{"formula": "Tl2SCl6", "sg": "Immm, No. 71", "xc": "HISS", "remark": "without LO-TO splitting", "highest-frequency Γ mode without LO–TO splitting [1/cm]": 335}
{"formula": "Pt2NiCuAl2 intermetallic", "sg": "R3m, No. 160", "case": "applied [1-100]–[11-20] shear of +4.5%", "xc": "PET-OMat-S (machine-learned potential)", "remark": "without LO-TO splitting", "highest-frequency Γ mode without LO–TO splitting [1/cm]": 316}
{"formula": "Mg6InSn intermetallic", "sg": "P-6m2, No. 187", "xc": "MACE-MPA-0 (machine-learned potential)", "remark": "without LO-TO splitting", "highest-frequency Γ mode without LO–TO splitting [1/cm]": 213}
{"formula": "PdCu intermetallic", "sg": "C2/m, No. 12", "xc": "PET-MAD-S 1.6 (machine-learned potential)", "remark": "without LO-TO splitting", "highest-frequency Γ mode without LO–TO splitting [1/cm]": 240}
{"formula": "Y2PdAuAl4 intermetallic", "sg": "Amm2, No. 38", "xc": "PET-OMat-S (machine-learned potential)", "remark": "without LO-TO splitting", "highest-frequency Γ mode without LO–TO splitting [1/cm]": 347}
{"formula": "HfZrAuAg", "sg": "P4mm", "xc": "PET-MAD-S 1.6 (machine-learned potential)", "remark": "without LO-TO splitting", "highest-frequency Γ mode without LO–TO splitting [1/cm]": 185}
{"formula": "BaRuF6 (barium ruthenium fluoride)", "sg": "R-3m, No. 166", "xc": "SevenNet-l3i5 (machine-learned potential)", "remark": "without LO-TO splitting", "highest-frequency Γ mode without LO–TO splitting [1/cm]": 569}
{"formula": "HfRu2P2", "sg": "I4/mmm", "xc": "r²SCAN", "remark": "without LO-TO splitting", "highest-frequency Γ mode without LO–TO splitting [1/cm]": 549}